Calculations on the reaction BuPO3H2 → O2P(OH)Bu* + H* (by O-H scission, with the H going to the surface's N; BuPO3H2 = butylphosphonic acid) on clean TiN(100) (surface cell area 1.16 nm², p = 10 Pa) with transition-state theory on rev-vdW-DF2//r2SCAN+rVV10 (remark: this method missed its lab check on sticking probabilities; no saddle was found; the adsorbed molecule has all but reacted) yield a log10 of the forward rate per site in s⁻¹ at 250 °C, ignoring the reverse reaction of 4.3.
With transition-state theory on ωB97M-V//r2SCAN+rVV10, we obtain for the reaction O-H* + Mo(C6H6)2 → O-Mo(C6H6)(C6H6·H)* at a full inhibitor layer of (dimethylamino)trimethylsilane (bound by SiMe3(NMe2) + H* → SiC3H9* + C2H7N; 2.8 per nm²) on amorphous SiO2 surface bearing 4.1 OH groups per nm² (surface cell area 1.45 nm², p = 10 Pa) (remark: not checked against measurements; a spectator ligand has slipped on or left its metal; a structure isn't fully relaxed; one patch of a glass that a learned potential made; the slab has a lower form; with estimated vibrations) a log10 of the forward rate per site in s⁻¹ at 250 °C, ignoring the reverse reaction of -28.4.